Crystal & Space group & Case & Functional & Calculated widest gap near the Fermi level [eV] & Calculated gap between filled and empty levels [eV] \\
\hline
AgNb$_{3}$O$_{8}$ & Cm & substitutional sulfur on the oxygen site ($\mathrm{S_{O}}$) (site 7 of 8), 4.17% S & HSE06 & 3.168 & 3.168 \\
Sb$_{2}$Se$_{2}$Te & R$\bar{3}$m & - & HSE06+D3(BJ) & 0.509 & 0.509 \\
In$_{3}$GaS$_{4}$ & Pm & substitutional tellurium on the sulfur site ($\mathrm{Te_{S}}$) (site 4 of 4), 1 in 16 & DD-RSH-CAM & 2.715 & 2.715 \\
Ga$_{3}$Al$_{2}$P$_{2}$As$_{3}$ & Cm & substitutional silicon on the aluminum site ($\mathrm{Si_{Al}}$) (site 2 of 2), 1 in 6 & HSE06 & 2.009 & 0.000 \\